Computed values

Ga2Ag [#123] by DFT-LDA -> average volume per atom 17.1 Å³ per atom
Sc2GeSnO7 [Cm] by rigid-ion Morse (force field) (remark: doubtful: it relaxed to a cell whose proportions differ from the given one's by over 8%) -> average volume per atom 13.9 Å³ per atom
Co6TiGe6 [#191], -4.5% equibiaxial strain in (0001) by GGA-PBEsol -> a-axis length 4.738 Å, length of lattice vector c 7.847 Å, theoretical density 9.113 g/cm³, mean NN distance 2.409 Å, d_min(Co–first shell) 2.369 Å, largest Co–ligand distance in the first coordination shell 2.462 Å
Fe4Mn3LiO12 [#204] by r²SCAN -> largest local magnetic moment (spin contribution) 3.880 μB